Calculations on the band of the O-H stretch of hydrogen-bonded OH bonded to Si (one mode per cell) at the reacting site after the step O-H* + (O)2Hf(C5H5)(NMe2)* → (O)3Hf(C5H5)* + HNMe2 (earlier: HfCp(NMe2)3 binds at O-H and loses NMe2 as HNMe2, then the grafted group loses NMe2 as HNMe2 to another O-H) on amorphous SiO2 with 4.1 OH/nm² (A_cell = 1.5 nm²) with r2SCAN+rVV10 (remark: such values missed their lab check in r2SCAN+rVV10; one small patch, and a learned potential made the glass; the product may have lower forms) yield a harmonic normal-mode frequency of 3669 1/cm and an ω_harm (D in place of H) of 2674 1/cm.